{"compound": "SnMoS4", "space_group": "R3m", "method": "r²SCAN+rVV10", "remark": "doubtful: the gap is so narrow that the bands may be inverted", "CBM effective mass [m_e]": 0.55}
{"compound": "AgAuAl2O4", "space_group": "P-6m2", "system": "superlattice period 1 + 1", "method": "SCAN+rVV10", "CBM effective mass [m_e]": 0.57}
{"compound": "FrRb3I4", "space_group": "Cmmm", "method": "TASK", "CBM effective mass [m_e]": 0.38}
{"compound": "Rb2CaCl2I2", "space_group": "I4/mmm", "method": "r2SCAN meta-GGA", "CBM effective mass [m_e]": 0.35}